When rhombohedral GaIn4N4Sb in R3m is calculated with r2SCAN+rVV10, the DOS within ~0.2 eV of E_F is 0.126 states/eV per atom.

We ran r2SCAN+rVV10 on Sn5Si3Ge2 in Cm and found that its DOS within ~0.2 eV of E_F is 0.038 states/eV per atom.

We ran BEEF-vdW on orthorhombic Ga2PtLa in Cmcm and found that its DOS within ~0.2 eV of E_F is 0.683 states/eV per atom.

We ran rev-vdW-DF2 on trigonal Nb3S5Se in P3m1 and found that its DOS within ~0.2 eV of E_F is 0.942 states/eV per atom.

When hexagonal InB2 in P6/mmm is calculated with DFT-LDA, the DOS within ~0.2 eV of E_F is 0.257 states/eV per atom and the mean Fermi speed is 12.92 10⁵ m/s.

We ran vdW-DF-C09 on tetragonal Cu3Ti2 in I4/mmm (+2.25% shear strain between [001] and [100]) and found that its DOS within ~0.2 eV of E_F is 1.012 states/eV per atom, its spin polarisation near the Fermi level is -0.50 % and its highest spin magnetic moment among all atomic sites is 0.174 Bohr magnetons.

When trigonal V5Nb in P-3m1 is calculated with vdW-DF2, the DOS within ~0.2 eV of E_F is 1.700 states/eV per atom.

We ran HSE06 hybrid DFT on cubic Ir3Fe in Pm-3m and found that its DOS within ~0.2 eV of E_F is 0.550 states/eV per atom, its spin polarisation near the Fermi level is 19.97 % and its highest spin magnetic moment among all atomic sites is 3.553 Bohr magnetons.

We ran LDA+SOC on tetragonal ZnPtRhTa in I-4m2 and found that its DOS within ~0.2 eV of E_F is 0.374 states/eV per atom and its mean Fermi speed is 3.027 10⁵ m/s.

When In5PSb4 in Cmmm (at 3 GPa) is calculated with MS-PBEl, the DOS within ~0.2 eV of E_F is 0.464 states/eV per atom.

When BaCu2O3 in Cmmm (+1% biaxial strain in the (001) plane, other dimensions held) is calculated with GGA-PBEsol, the DOS within ~0.2 eV of E_F is 0.311 states/eV per atom, the energy relative to the unstrained structure is 2.594 meV/atom and the half-trace of the in-plane stress tensor (compression negative) is 3.452 GPa.

We ran M06-SX on tetragonal CuV in P4/mmm (on the lattice of VRh) and found that its DOS within ~0.2 eV of E_F is 0.457 states/eV per atom and its mean Fermi speed is 9.215 10⁵ m/s.

We ran HSE06 hybrid DFT on tetragonal NiCo2Fe in I-4m2 and found that its DOS within ~0.2 eV of E_F is 0.307 states/eV per atom, its spin polarisation near the Fermi level is -38.46 % and its highest spin magnetic moment among all atomic sites is 3.242 Bohr magnetons.

We ran r2SCAN meta-GGA on MgNi6Ga in P4/mmm (on the lattice of MgPt6Ga) and found that its DOS within ~0.2 eV of E_F is 0.772 states/eV per atom, its spin polarisation near the Fermi level is -61.62 % and its highest spin magnetic moment among all atomic sites is 0.667 Bohr magnetons.

We ran HSE06 hybrid DFT on fluorite-type iron disilicide (+1.5% biaxial strain in the (111) plane) and found that its DOS within ~0.2 eV of E_F is 0.564 states/eV per atom and its mean Fermi speed is 6.907 10⁵ m/s.

We ran r2SCAN+SOC on cubic ZnNaCs2F6 in Fm-3m (+1% biaxial strain in the (111) plane) (remark: doubtful: the average over energy may be far from the value at the Fermi level itself, and can even change the other way) and found that its DOS within ~0.2 eV of E_F is 0.921 states/eV per atom.

When orthorhombic CuLa3 in Cmcm is calculated with GGA-PBEsol, the DOS within ~0.2 eV of E_F is 1.123 states/eV per atom.

We ran GGA-PBEsol on tetragonal Zn4Au5Ge in P4/mmm (at 16 GPa) and found that its DOS within ~0.2 eV of E_F is 0.217 states/eV per atom.

We ran r2SCAN meta-GGA on hexagonal Bi2InAu2 in P6_3/mmc (at 6 GPa) and found that its DOS within ~0.2 eV of E_F is 0.319 states/eV per atom.

We ran r2SCAN+rVV10 on NiCuSn8 in C222 and found that its DOS within ~0.2 eV of E_F is 0.367 states/eV per atom.

When Cu8Ge in I4/mmm is calculated with MVS, the DOS within ~0.2 eV of E_F is 0.269 states/eV per atom.

We ran DFT-LDA on Nb3Cr2Mo3 in Immm (on the lattice of Nb3W2Mo3) and found that its DOS within ~0.2 eV of E_F is 0.613 states/eV per atom.

We ran optPBE-vdW on monoclinic Ni3Fe5Mn2 in P2/m (remark: doubtful) and found that its DOS within ~0.2 eV of E_F is 0.971 states/eV per atom, its spin polarisation near the Fermi level is -2.20 % and its highest spin magnetic moment among all atomic sites is 2.556 Bohr magnetons.

When rhombohedral InLaH6 in R-3m is calculated with vdW-DF3-opt1, the DOS within ~0.2 eV of E_F is 0.138 states/eV per atom.

We ran DFT-LDA on tetragonal SnCo2Fe5 in I4/mmm and found that its DOS within ~0.2 eV of E_F is 1.029 states/eV per atom, its spin polarisation near the Fermi level is -57.42 % and its highest spin magnetic moment among all atomic sites is 2.450 Bohr magnetons.

When HfTe in P63/mmc is calculated with DFT-LDA, the DOS within ~0.2 eV of E_F is 0.298 states/eV per atom.

We ran PBEsol+D3 on orthorhombic CuO2F in C222_1 and found that its DOS within ~0.2 eV of E_F is 0.172 states/eV per atom.

When Hf2C3 in Cmcm (on the lattice of Hf2B3) is calculated with GGA-PBEsol, the DOS within ~0.2 eV of E_F is 0.261 states/eV per atom.

When tetragonal vanadium disilicide in I4/mmm (on the lattice of VGe2) is calculated with WC, the DOS within ~0.2 eV of E_F is 0.468 states/eV per atom and the mean Fermi speed is 4.573 10⁵ m/s.

We ran optB88-vdW on tetragonal Cr2Ta3 in I4/mmm (on the lattice of V3Cr2) and found that its DOS within ~0.2 eV of E_F is 0.684 states/eV per atom.

We ran r2SCAN meta-GGA on orthorhombic AlCuZr in Imma (+3% uniaxial strain along [010], other dimensions held) and found that its DOS within ~0.2 eV of E_F is 1.100 states/eV per atom, its energy relative to the unstrained structure is 10.11 meV/atom and its uniaxial stress (tension positive) is 6.543 GPa.

When tetragonal Ag6CaGe2 in P4/mmm (on the lattice of CaAg6Sn2) is calculated with GGA-PBEsol, the DOS within ~0.2 eV of E_F is 0.282 states/eV per atom.